DFT results

When the gas-phase reaction SnMe3(NHtBu) → SnMe3(NH2) + Me2C=CH2 is calculated with transition-state theory on ωB97M(2)//PBE0-D3(BJ) (remark: not checked against measurements), the lg(k∞/s⁻¹) at T = 200 °C is -16.7, the lg(k∞/s⁻¹) at T = 300 °C is -11.5 and the lg(k∞/s⁻¹) at T = 400 °C is -7.8.
We ran transition-state theory on ωB97M(2)//PBE0-D3(BJ) on the gas-phase reaction GeH3(iPr) → GeH2 + C3H8 (remark: not checked against measurements) and found that its lg(k∞/s⁻¹) at T = 200 °C is -14.7, its lg(k∞/s⁻¹) at T = 300 °C is -9.7 and its lg(k∞/s⁻¹) at T = 400 °C is -6.2.
We ran transition-state theory on ωB97M(2)//PBE0-D3(BJ) on the gas-phase reaction Al(iBu)3 → AlH(iBu)2 + Me2C=CH2 (remark: not checked against measurements) and found that its lg(k∞/s⁻¹) at T = 200 °C is 1.0, its lg(k∞/s⁻¹) at T = 300 °C is 3.3 and its lg(k∞/s⁻¹) at T = 400 °C is 4.9.
When the gas-phase reaction GeH3(tBu) → GeH4 + Me2C=CH2 is calculated with transition-state theory on ωB97M(2)//PBE0-D3(BJ) (remark: not checked against measurements), the lg(k∞/s⁻¹) at T = 200 °C is -31.6, the lg(k∞/s⁻¹) at T = 300 °C is -23.7 and the lg(k∞/s⁻¹) at T = 400 °C is -18.2.
When the gas-phase reaction Al(iPr)3 → AlH(iPr)2 + propene is calculated with transition-state theory on r²SCAN-D4//PBE0-D3(BJ) (remark: not checked against measurements; the saddle lies below the separated products), the lg(k∞/s⁻¹) at T = 200 °C is 1.4, the lg(k∞/s⁻¹) at T = 300 °C is 3.3 and the lg(k∞/s⁻¹) at T = 400 °C is 4.7.
When the gas-phase reaction PH2(NMe2) → PH + HNMe2 is calculated with transition-state theory on ωB97M-V//PBE0-D3(BJ) (remark: not checked against measurements; the saddle lies below the separated products; the products need a change of spin), the lg(k∞/s⁻¹) at T = 200 °C is -11.0, the lg(k∞/s⁻¹) at T = 300 °C is -6.7 and the lg(k∞/s⁻¹) at T = 400 °C is -3.8.
When the gas-phase reaction ZnCl(NiPr2) → ZnCl(NHiPr) + propene is calculated with transition-state theory on ωB97M-V//PBE0-D3(BJ) (remark: not checked against measurements), the lg(k∞/s⁻¹) at T = 200 °C is -17.0, the lg(k∞/s⁻¹) at T = 300 °C is -11.7 and the lg(k∞/s⁻¹) at T = 400 °C is -8.0.
We ran transition-state theory on CCSD(T)//PBE0-D3(BJ) on the gas-phase reaction BiH2(iBu) → BiH + isobutane (remark: not checked against measurements; the products need a change of spin) and found that its lg(k∞/s⁻¹) at T = 200 °C is -2.7, its lg(k∞/s⁻¹) at T = 300 °C is 0.1 and its lg(k∞/s⁻¹) at T = 400 °C is 2.1.
We ran transition-state theory on ωB97M-V//PBE0-D3(BJ) on the gas-phase reaction Si(iPr)(OMe)3 → SiH(OMe)3 + propene (remark: not checked against measurements) and found that its lg(k∞/s⁻¹) at T = 200 °C is -26.0, its lg(k∞/s⁻¹) at T = 300 °C is -19.3 and its lg(k∞/s⁻¹) at T = 400 °C is -14.5.
When the gas-phase reaction Mg(NMe2)2 → MgH(NMe2) + MeN=CH2 is calculated with transition-state theory on CCSD(T)//PBE0-D3(BJ) (remark: not checked against measurements; the saddle lies below the separated products), the lg(k∞/s⁻¹) at T = 200 °C is -0.3, the lg(k∞/s⁻¹) at T = 300 °C is 2.2 and the lg(k∞/s⁻¹) at T = 400 °C is 3.9.
We ran transition-state theory on r²SCAN-D4//PBE0-D3(BJ) on the gas-phase reaction ZrCl3(NEt2) → ZrCl3(NHEt) + C2H4 (remark: not checked against measurements) and found that its lg(k∞/s⁻¹) at T = 200 °C is -17.8, its lg(k∞/s⁻¹) at T = 300 °C is -12.3 and its lg(k∞/s⁻¹) at T = 400 °C is -8.3.
We ran transition-state theory on ωB97M-V//PBE0-D3(BJ) on the gas-phase reaction AlH2Cl → AlH + HCl (remark: not checked against measurements) and found that its lg(k∞/s⁻¹) at T = 200 °C is -19.5, its lg(k∞/s⁻¹) at T = 300 °C is -13.6 and its lg(k∞/s⁻¹) at T = 400 °C is -9.5.